Calculations on Al4Ga2La in Cmmm with GGA-PBEsol yield an enthalpy of formation of -0.30 eV/atom.